DFT results

the hcp Ru(10-10) / 15.6 O atoms per nm² / hcp Ru(10-10) junction, listed from the bottom up, close-packed rows parallel; DFT-PBEsol (remark: the same calculation in r2SCAN missed its lab check; an idealized interface); work of separation (at the weakest cut) 1.69 J/m²
the Σ29 (520)[001] symmetric tilt grain boundary in fcc Ir; DFT-r2SCAN (remark: not checked against measurements); work of separation 4.74 J/m²
monoclinic HfO2 with a (100) twin boundary; DFT-HSE06 (remark: not checked against measurements); work of separation 3.55 J/m²
monoclinic ZrO2 with a (001) twin boundary; DFT-HSE06 (remark: not checked against measurements; may depend on the cell's size); work of separation 2.52 J/m²
Σ19 (532)[-111] symmetric tilt grain boundary in diamond-cubic Si; DFT-HSE06 (remark: not checked against measurements); work of separation 2.47 J/m²
Ti (hcp) bicrystal with a (11-23) symmetric tilt boundary, rotation axis [1-100]; RPBE (remark: not checked against measurements; the work of separation may be too high; may not be converged; may depend on the cell's size; the boundary is a wide layer); work of separation 3.23 J/m²
Σ3 (77-8)/(-1-14) ATGB with a [1-10] tilt axis in bcc-Mo; DFT-r2SCAN (remark: not checked against measurements); work of separation 5.59 J/m²
the Σ5 (740)/(810)[001] asymmetric tilt grain boundary in fcc Al; RPBE (remark: not checked against measurements); work of separation 1.35 J/m²
Σ21[-111](541) symmetrical tilt grain boundary in face-centered cubic silver; DFT-PBEsol (remark: not checked against measurements; may depend on the cell's size); work of separation 1.83 J/m²
Σ11 (110) twist grain boundary in bcc W; DFT-PBEsol (remark: not checked against measurements); work of separation 5.77 J/m²
the Σ3 (110) twist grain boundary in rock-salt TiN; DFT-PBEsol (remark: not checked against measurements); work of separation 3.26 J/m²
Σ = 51 (117) STGB (tilt axis [1-10]) in fcc-Rh; DFT-PBEsol (remark: not checked against measurements); work of separation 4.28 J/m²
the Σ37 (610)[001] symmetric tilt grain boundary in CsCl-type IrAl; DFT-r2SCAN (remark: not checked against measurements); work of separation 4.10 J/m²
3.4 O atoms/nm² at the interface between CsCl-type NiAl(110) and CsCl-type NiAl(110), bottom layer named first, in-plane close-packed directions parallel; DFT-PBEsol (remark: the same calculation in r2SCAN missed its lab check; an idealized interface); work of separation (at the weakest cut) 3.02 J/m²
symmetric tilt grain boundary on the (305) plane about the [010] axis in MoSi2 (C11b structure); RPBE (remark: not checked against measurements; a lower structure may exist); work of separation 2.78 J/m²
the Σ3 (111)[1-10] symmetric tilt grain boundary in L12 Al3Sc; RPBE (remark: not checked against measurements); work of separation 2.15 J/m²
Sigma-3 (112)[1-10] symmetric tilt grain boundary in face-centred cubic Cu; RPBE (remark: not checked against measurements); work of separation 2.06 J/m²
Σ9 (221)[1-10] symmetric tilt grain boundary in rock-salt ZrN; RPBE (remark: not checked against measurements); work of separation 2.44 J/m²
Σ3 asymmetric [1-10] tilt GB with boundary planes (11-1) and (-1-15) in CsCl-type RhAl; RPBE (remark: not checked against measurements); work of separation 3.24 J/m²
the Σ17 (410)[001] symmetric tilt grain boundary in diamond-cubic Ge; DFT-PBEsol (remark: not checked against measurements); work of separation 1.60 J/m²
Σ9 (221)[1-10] symmetric tilt grain boundary in bcc Ta; DFT-PBEsol (remark: not checked against measurements; the work of separation may be too high; may not be converged; may depend on the cell's size); work of separation 4.48 J/m²
the (-101) twin boundary in β-Ga2O3; DFT-r2SCAN (remark: not checked against measurements); work of separation 1.86 J/m²
Zr (hcp) bicrystal with a (10-13) symmetric tilt boundary, rotation axis [1-210]; DFT-r2SCAN (remark: not checked against measurements; r2SCAN puts another bulk phase lower; the work of separation may be too high); work of separation 3.41 J/m²
(210) twin boundary in NiSi of MnP structure type; DFT-PBEsol (remark: not checked against measurements); work of separation 3.45 J/m²
bcc Mo(110) / 3.1 O atoms per nm² / hcp Ru(0001) junction, bottom-to-top order, 14:15 surface-cell match, maximum strain 1.4%, 11° twist between close-packed rows of successive crystals; DFT-r2SCAN (remark: this method missed its lab check; an idealized interface); work of separation (at the weakest cut) 3.90 J/m²
TaSi2/Cl/TaSi2 stack ((0001)-oriented C40 leads, 6.7 Cl atoms/nm²), bottom layer named first, in-plane close-packed directions parallel; DFT-PBEsol (remark: the same calculation in r2SCAN missed its lab check; an idealized interface; the parted faces rebuild); work of separation (at the weakest cut) 0.78 J/m²
(11-20) TB in WC (WC type); DFT-PBEsol (remark: not checked against measurements); work of separation 5.60 J/m²
the Σ51 (117)[1-10] symmetric tilt grain boundary in rock-salt MgO; DFT-HSE06 (remark: not checked against measurements); work of separation 1.07 J/m²
Hf (hcp) bicrystal with a (11-24) symmetric tilt boundary, rotation axis [1-100]; DFT-r2SCAN (remark: not checked against measurements; a lower structure may exist; the work of separation may be too high; may not be converged; may depend on the cell's size; the boundary is a wide layer); work of separation 3.84 J/m²
Σ9 [1-10] ATGB with (771) and (-5-57) boundary planes in Au (fcc); DFT-r2SCAN (remark: not checked against measurements; a lower structure may exist; may depend on the cell's size); work of separation 1.61 J/m²
Σ43 (556)[1-10] symmetric tilt grain boundary in bcc Nb; RPBE (remark: not checked against measurements; a lower structure may exist); work of separation 3.20 J/m²
the (10-11)[1-210] symmetric tilt grain boundary in hcp Re; DFT-PBEsol (remark: not checked against measurements); work of separation 7.05 J/m²